r2SCAN+U predicts that Co2CaF6 (P-31m, No. 162) has a mean on-site force constant Φ_ii of Ca of 141 N/m, a mean on-site force constant Φ_ii of Co of 217 N/m and a mean on-site force constant Φ_ii of F of 104 N/m.